{"formula": "Hf2Zn3", "case": "film, in (001) orientation,, about 8 Å thick, with Hg for the outermost Zn", "xc": "r²SCAN", "DOS near E_F (about ±0.2 eV) [states/eV per atom]": 0.775}